First-principles data

Task: estimate the r²SCAN+rVV10 result for Tl$_3$WO$_3$F$_3$ in P2$_1$, #4.
Answer: magnetization M 0.00 μB per atom

Q: What does r2SCAN meta-GGA give for EuGa$_2$O(BO$_3$)$_2$ in C2, #5 (remark: the magnetic order is undecided)?
A: The magnetization M is 0.58 μB per atom.

Task: estimate the r2SCAN meta-GGA result for K$_2$Pt$_2$In intermetallic in Immm, #71.
Answer: magnetization M 0.00 μB per atom

Task: estimate the r²SCAN+rVV10 result for the strontium copper oxide SrCu$_2$O$_2$ in I4$_1$/amd, #141.
Answer: magnetization M 0.00 μB per atom

Q: What does r²SCAN+U give for KNa2CrF6 in Fm-3m?
A: The magnetization M is 0.30 μB per atom.

Task: estimate the r2SCAN meta-GGA result for the magnesium copper phosphide MgCuP in F-43m, #216.
Answer: magnetization M 0.00 μB per atom

Q: What does r2SCAN meta-GGA give for the vanadium nickel antimonide V$_3$NiSb$_4$ in Cmcm, #63?
A: The magnetization M is 0.00 μB per atom.

Q: What does DFT (PBE) give for CeCuOSe in P4/nmm, #129?
A: The magnetization M is 0.25 μB per atom.

Q: What does r2SCAN meta-GGA give for the sodium manganese oxide Na$_3$Mn$_2$O$_4$ in C2, #5 (remark: the magnetic order is undecided)?
A: The magnetization M is 0.11 μB per atom.

Q: What does r²SCAN+rVV10 give for the cesium lanthanum copper telluride CsLaCuTe$_3$ in Cmcm, #63?
A: The magnetization M is 0.00 μB per atom.

Q: What does r²SCAN+rVV10 give for Dion–Jacobson layered perovskite RbCa$_2$Ta$_3$O$_{10}$?
A: The magnetization M is 0.00 μB per atom.

Task: estimate the r2SCAN meta-GGA result for the thallium indium aluminum fluoride TlIn$_2$AlF$_6$ in I4/mmm, #139.
Answer: magnetization M 0.00 μB per atom